Simulation summary

Zr4N in #64 / r2SCAN / resistivity times mean free path along worst axis: 28.7 ×10⁻¹⁶ Ω m²
Y2ScInC in P4/mmm / r2SCAN / resistivity times mean free path along worst axis: 324 ×10⁻¹⁶ Ω m²
Cu2Ca6N in #14 / r2SCAN / resistivity times mean free path along worst axis: 37.2 ×10⁻¹⁶ Ω m²
Zn5Cu5Mg2 in #47 / r2SCAN / resistivity times mean free path along worst axis: 10.7 ×10⁻¹⁶ Ω m²